RbVF₄ [P4/mbm, no. 127] by r2SCAN+U -> E_form -3.21 eV per atom
Sm₃InC [Pm3̄m, no. 221] by r²SCAN -> E_form -0.55 eV per atom
BaMn₂P₂ [I4/mmm, no. 139] by r²SCAN -> E_form -1.05 eV per atom
Mn₂OCl₂ [P3̄m1, no. 164] by r²SCAN -> E_form -1.62 eV per atom
LiIrB [Fddd, no. 70] by PBE -> E_form -0.31 eV per atom
RbNaPtSe₂ [Cmc2₁, no. 36] by r2SCAN+rVV10 -> E_form -0.97 eV per atom
Ba₂CrAmO₆ [Fm3̄m, no. 225] by r2SCAN+U -> E_form -2.89 eV per atom
CaFeVO₅ [P1̄, no. 2] by r²SCAN -> E_form -2.57 eV per atom
Y₂BeC₂ [I4/mmm, no. 139] by r²SCAN -> E_form -0.40 eV per atom
CsTl [I4/mmm, no. 139] by PBE -> E_form -0.07 eV per atom
BeP₂ [I4₁/amd, no. 141] by r²SCAN -> E_form -0.34 eV per atom
TlYS2 [R-3m] by HSEsol -> E_form -1.66 eV per atom
Li₂LuYF₈ [I4̄, no. 82] by HSE06 -> E_form -3.91 eV per atom
Cr₄Mn₅Sn₂ [R3̄m, no. 166] by PBEsol -> E_form 0.19 eV per atom
CoGe(BO₃)₂ [R3̄, no. 148] by r2SCAN+U -> E_form -2.18 eV per atom
MnMoO₃F₃ [P1, no. 1] by r2SCAN+U -> E_form -2.34 eV per atom
BiAsO₄ [P2₁/m, no. 11] by r²SCAN -> E_form -1.42 eV per atom [measured: BiAsO4 (phase not stated): formation enthalpy = -795.21 kJ/mol, or -1.3736 eV/atom (298.15 K)]
BaCO₃ [P6₃/m, no. 176] by r2SCAN+rVV10 -> E_form -2.32 eV per atom [measured: BaCO3 (witherite, Pnma): formation enthalpy = -1219 kJ/mol (298 K)]
NaLiHgO₂ [P4/nmm, no. 129] by HSE06 -> E_form -1.23 eV per atom
Sr₃Sc₂O₅Cl₂ [I4/mmm, no. 139] by r2SCAN+rVV10 -> E_form -3.44 eV per atom
Ag₂NiPdF₆ [R3̄, no. 148] by r2SCAN+U -> E_form -1.59 eV per atom
Ba₂InTaO₆ [P4/mmm, no. 123] by r²SCAN -> E_form -2.91 eV per atom
TmAgSi [P6̄2m, no. 189] by r²SCAN -> E_form -0.64 eV per atom
Sc₄Pt₆Ga₇ [Im3̄m, no. 229] by r²SCAN -> E_form -0.82 eV per atom
Mn₅Fe₂S₈ [Pm, no. 6] by r2SCAN+rVV10 -> E_form -0.88 eV per atom
Sb₂Se₂S [R3̄m, no. 166] by r2SCAN+rVV10 -> E_form -0.28 eV per atom
Sc₂B₃C₅ [Pmc2₁, no. 26] by PBE -> E_form -0.41 eV per atom
TlBa₂BiO₆ [R3̄, no. 148] by r²SCAN -> E_form -1.86 eV per atom
CsHf₂Se₆ [Immm, no. 71] by r2SCAN+rVV10 -> E_form -1.32 eV per atom
Cs₄GeO₄ [P4̄2₁c, no. 114] by r²SCAN -> E_form -1.69 eV per atom
Ca₄LaSbTe₄ [I4/m, no. 87] by r²SCAN -> E_form -1.81 eV per atom
CsFe₂F₇ [P4/mmm, no. 123] by r2SCAN+U -> E_form -2.76 eV per atom